Calculated properties

According to r²SCAN, the (1 1 0) face of Pt-Ag-Cu compound PtAgCu₂ [Pmm2] (8.8 Å thick film) has a work function φ of 4.87 eV.

At the GGA-PBEsol level, substitutional bismuth on the tellurium site (Bi(Te)) in a sheet of MoSTe (sublattice concentration 1/12) (remark: doubtful) shows a work function φ of 5.79 eV.

At the GGA-PBEsol level, the (1 0 0) face of Ni-Ag-In compound NiAgIn₄ [I422] (10.0 Å thick film) shows a work function φ of 3.93 eV.

According to LDA, a nanosheet of MoReS₄ (molybdenum rhenium sulfide) [Pmma] (layer count 1) has a work function φ of 4.77 eV.

According to GGA-PBE, the (1 0 0) face of WTiO₄ (tungsten titanium oxide) [I-4m2] (3.9 Å thick film) has a work function φ of 4.11 eV.

At the GGA-PBEsol level, the (010) surface of Ti2Al2CN [Imm2] (8.3 Å film) shows a work function φ of 3.83 eV.

At the GGA-PBEsol level, the (1 1 0) face of Ti-Au compound TiAu₂ [I4/mmm] (7.2 Å thick film) shows a work function φ of 4.78 eV.

According to GGA-PBEsol, the (1 1 1) face of bcc K (21.2 Å thick film) has a work function φ of 2.21 eV. Experiment gives K (Im-3m) a work function of 2.3 eV (approximate).

According to r²SCAN+SOC, the (11-20) surface of PtCuAl4 [R-3m] (8.2 Å film) has a work function φ of 4.52 eV.

According to r²SCAN+rVV10, the (11-20) surface of PtCoO2 [R-3m] (5.6 Å film) has a work function φ of 5.02 eV.

At the rev-vdW-DF2 level, the (11-20) face of HfTaCN [R3m] (4.7 Å thick film) shows a work function φ of 4.16 eV.

At the GGA-PBE level, a (010)-cut slab of Co-Fe compound CoFe (thickness ≈ 8 Å, indexed as {110} in the underlying cubic cell) shows a work function φ of 4.77 eV.